Calculated properties

| Compound | Functional | Remark | Result |
|---|---|---|---|
| In26.8Zn10.3Si4.1O58.8 glass | r²SCAN+rVV10 | a learned potential made the glass | mass density 6.199 g/cm^3; E-modulus 106 GPa; ⟨CN_cation⟩ 5.15; average bond length 2.087 Å; energy of formation from the elements -1.88 eV atom⁻¹ |
| In16.2Sn12Al9.4O62.4 glass | r²SCAN+rVV10 | a learned potential made the glass | mass density 6.037 g/cm^3; E-modulus 124 GPa; ⟨CN_cation⟩ 5.47; average bond length 2.053 Å; energy of formation from the elements -2.11 eV atom⁻¹ |
| amorphous Ge40Sb16S23Se21 | r²SCAN+rVV10 | a learned potential made the glass | mass density 4.553 g/cm^3; E-modulus 34.5 GPa; mean coordination number (MCN) 2.96; average bond length 2.474 Å; energy of formation from the elements -0.110 eV atom⁻¹ |
| IGZO glass (Ga:Zn:In = 40:36:24) | r²SCAN+rVV10 | a learned potential made the glass | mass density 5.809 g/cm^3; E-modulus 103 GPa; ⟨CN_cation⟩ 4.72; average bond length 2.003 Å; energy of formation from the elements -1.80 eV atom⁻¹ |